| Formula | Space group | Theory | Result |
|---|---|---|---|
| holmium rhenium oxide Ho₅Re₂O₁₂ | C2/m, no. 12 | r2SCAN | n(Ho 5d) per atom summed over filled states 1.2; occupied Ho 5d band center relative to the valence band maximum -4.60 eV; n(Re 5d) per atom summed over filled states 4.5; occupied Re 5d band center relative to the valence band maximum -5.15 eV; n(O 2p) per atom summed over filled states 4.9; occupied O 2p band center relative to the valence band maximum -4.44 eV |
| yttrium palladium telluride Y₆PdTe₅ | C2/m, no. 12 | r2SCAN+rVV10 | n(Pd 4d) per atom summed over filled states 9.1; band center ε_4d − E_F of occupied Pd states -3.68 eV; n(Y 4d) per atom summed over filled states 2.1; band center ε_4d − E_F of occupied Y states -2.80 eV; n(Te 5s) per atom summed over filled states 1.6; band center ε_5s − E_F of occupied Te states -12.50 eV |
| intermetallic ZrAu₄Al₃ | R3̄m, no. 166 | r2SCAN | n(Zr 4d) per atom summed over filled states 3.2; band center ε_4d − E_F of occupied Zr states -2.48 eV; n(Au 5d) per atom summed over filled states 9.6; band center ε_5d − E_F of occupied Au states -5.75 eV; n(Al 3p) per atom summed over filled states 2.4; band center ε_3p − E_F of occupied Al states -4.47 eV |
| intermetallic Fe₄CoGa₂ | R3̄m, no. 166 | r2SCAN | n(Fe 3d) per atom summed over filled states 6.8; band center ε_3d − E_F of occupied Fe states -2.55 eV; n(Co 3d) per atom summed over filled states 7.9; band center ε_3d − E_F of occupied Co states -2.30 eV; n(Ga 4s) per atom summed over filled states 1.2; band center ε_4s − E_F of occupied Ga states -7.56 eV |
| Ba1 Cd2 O8 P2 | R3̄, no. 148 | r2SCAN | n(Ba 5p) per atom summed over filled states 6.0; occupied Ba 5p band center relative to the valence band maximum -10.13 eV; n(Cd 4d) per atom summed over filled states 9.9; occupied Cd 4d band center relative to the valence band maximum -6.65 eV; n(P 3p) per atom summed over filled states 1.1; occupied P 3p band center relative to the valence band maximum -4.75 eV |
| intermetallic La₂Ir₄InSn₃ | P4̄m2, no. 115 | r2SCAN | n(In 5s) per atom summed over filled states 1.1; band center ε_5s − E_F of occupied In states -6.11 eV; n(In 5p) per atom summed over filled states 2.0; band center ε_5p − E_F of occupied In states -3.48 eV; n(Sn 5s) per atom summed over filled states 1.3; band center ε_5s − E_F of occupied Sn states -8.15 eV |
| intermetallic ZrFe₆Al₆ | Immm, no. 71 | r2SCAN | n(Zr 4d) per atom summed over filled states 3.2; band center ε_4d − E_F of occupied Zr states -2.34 eV; n(Fe 3d) per atom summed over filled states 6.8; band center ε_3d − E_F of occupied Fe states -2.46 eV; n(Al 3p) per atom summed over filled states 2.4; band center ε_3p − E_F of occupied Al states -3.57 eV |
| scandium magnesium phosphide Sc₅MgP₆ | C2/m, no. 12 | r2SCAN | n(Sc 3d) per atom summed over filled states 1.8; n(P 3p) per atom summed over filled states 4.2; band center ε_3p − E_F of occupied P states -2.00 eV |
| intermetallic CaAl₃ | P6₃/mmc, no. 194 | r2SCAN | n(Al 3p) per atom summed over filled states 2.4; band center ε_3p − E_F of occupied Al states -3.39 eV |
| C12H8Cl2N2 | P21/c | r2SCAN+rVV10 | n(Cl 3p) per atom summed over filled states 5.1; occupied Cl 3p band center relative to the valence band maximum -3.35 eV |
| CaNiGa5 | P4/mmm | r2SCAN | n(Ni 3d) per atom summed over filled states 8.8; band center ε_3d − E_F of occupied Ni states -2.48 eV; n(Ga 4s) per atom summed over filled states 1.2; band center ε_4s − E_F of occupied Ga states -6.27 eV; n(Ga 4p) per atom summed over filled states 2.1; band center ε_4p − E_F of occupied Ga states -3.49 eV |
| ruthenium aluminum germanide Ru₃AlGe₂ | P4/mmm, no. 123 | r2SCAN | n(Ge 4p) per atom summed over filled states 2.5; band center ε_4p − E_F of occupied Ge states -4.65 eV |
| intermetallic NiPtAu | I4mm, no. 107 | r2SCAN | n(Ni 3d) per atom summed over filled states 8.7; band center ε_3d − E_F of occupied Ni states -2.03 eV; n(Pt 5d) per atom summed over filled states 9.1; band center ε_5d − E_F of occupied Pt states -3.28 eV; n(Au 5d) per atom summed over filled states 9.7; band center ε_5d − E_F of occupied Au states -4.62 eV |
| calcium ruthenium carbide CaRu₂C₂ | Fddd, no. 70 | r2SCAN | n(Ru 4d) per atom summed over filled states 6.9; band center ε_4d − E_F of occupied Ru states -3.52 eV; n(C 2p) per atom summed over filled states 3.2; band center ε_2p − E_F of occupied C states -5.11 eV |
| intermetallic SrCa₂Zn₃ | P4/mmm, no. 123 | r2SCAN | n(Zn 3d) per atom summed over filled states 10; band center ε_3d − E_F of occupied Zn states -7.16 eV |
| Br1 Cu1 Er1 O6 Te2 | P2₁/c, no. 14 | r2SCAN+U | n(Te 5p) per atom summed over filled states 1.9; occupied Te 5p band center relative to the valence band maximum -4.53 eV; n(Br 4p) per atom summed over filled states 5.6; occupied Br 4p band center relative to the valence band maximum -0.83 eV; n(O 2p) per atom summed over filled states 5.0; occupied O 2p band center relative to the valence band maximum -3.14 eV |
| Sr5PtIn2 | Pbam | r2SCAN | n(Pt 5d) per atom summed over filled states 9.6; band center ε_5d − E_F of occupied Pt states -3.01 eV; n(In 5s) per atom summed over filled states 1.7; band center ε_5s − E_F of occupied In states -5.11 eV; n(In 5p) per atom summed over filled states 3.2; band center ε_5p − E_F of occupied In states -0.93 eV |
| C₁₃H₁₁ClCuN₃ | Cmc2₁, no. 36 | r2SCAN+rVV10 | n(Cu 3d) per atom summed over filled states 9.7; occupied Cu 3d band center relative to the valence band maximum -0.91 eV; n(C 2p) per atom summed over filled states 2.6; occupied C 2p band center relative to the valence band maximum -5.71 eV; n(N 2p) per atom summed over filled states 3.8; occupied N 2p band center relative to the valence band maximum -5.87 eV |
| SrZnOS | Pca21 | r2SCAN | n(Zn 3d) per atom summed over filled states 9.9; occupied Zn 3d band center relative to the valence band maximum -4.91 eV; n(O 2p) per atom summed over filled states 5.4; occupied O 2p band center relative to the valence band maximum -2.40 eV; n(S 3p) per atom summed over filled states 5.4; occupied S 3p band center relative to the valence band maximum -1.30 eV |
| Ag1 C2 O6 Sc1 | C2/c, no. 15 | r2SCAN | n(Ag 4d) per atom summed over filled states 9.9; occupied Ag 4d band center relative to the valence band maximum -1.54 eV; n(Sc 3d) per atom summed over filled states 1.1; occupied Sc 3d band center relative to the valence band maximum -4.36 eV; n(C 2p) per atom summed over filled states 1.4; occupied C 2p band center relative to the valence band maximum -6.75 eV |
| gadolinium actinium oxide GdAcO₃ | Pnma, no. 62 | r2SCAN | n(Gd 5d) per atom summed over filled states 1.2; occupied Gd 5d band center relative to the valence band maximum -1.97 eV; n(Gd 4f) per atom summed over filled states 7.1; occupied Gd 4f band center relative to the valence band maximum -1.72 eV; n(Ac 6d) per atom summed over filled states 1.1; occupied Ac 6d band center relative to the valence band maximum -1.83 eV |
| ScF3 | R-3c | r2SCAN | n(Sc 3d) per atom summed over filled states 1.0; occupied Sc 3d band center relative to the valence band maximum -1.98 eV; n(F 2p) per atom summed over filled states 5.6; occupied F 2p band center relative to the valence band maximum -1.23 eV |
| intermetallic NbCoIrZn | F4̄3m, no. 216 | r2SCAN | n(Nb 4d) per atom summed over filled states 4.4; band center ε_4d − E_F of occupied Nb states -3.27 eV; n(Co 3d) per atom summed over filled states 7.8; band center ε_3d − E_F of occupied Co states -2.36 eV; n(Ir 5d) per atom summed over filled states 8.1; band center ε_5d − E_F of occupied Ir states -3.44 eV |
| C₁₀H₁₀Br₄ | P2₁/c, no. 14 | r2SCAN+rVV10 | n(C 2p) per atom summed over filled states 3.1; n(H 1s) per atom summed over filled states 0.7; occupied H 1s band center relative to the valence band maximum -5.54 eV; n(Br 4p) per atom summed over filled states 5.2; occupied Br 4p band center relative to the valence band maximum -1.59 eV |